Simulation summary

Formula & System & Method & Remark & E$_B$(Zn 2p3/2) (adsorbate-free surface E$_{vac}$ = 0, calibrated to one experimental line) [eV] \\
\hline
(0001) face of wurtzite-structure ZnO after hydroxylation, carrying 5.6 OH bridges per nm² & surface Zn atom (bonded to 3 O, and to O of the adsorbate; 1.3 Å below the adsorbate-free surface's top heavy atom) beside the adsorbed product of the step O-ZnEt* + H2O2 → O-Zn(OEt)* + H2O (earlier: ZnEt2 binds at O-H and loses Et as C2H6), coverage 0.92 per nm² & PBEsol ΔSCF on r2SCAN+rVV10 geometries & its lab check passed, but had no case like this; the slab has an unscreened polarization field; the slab's own field lowers the top's lines by roughly 0.2 eV against the substrate's; its calibration, in a metal, may not carry over; the product may have lower forms & 1024.24 \\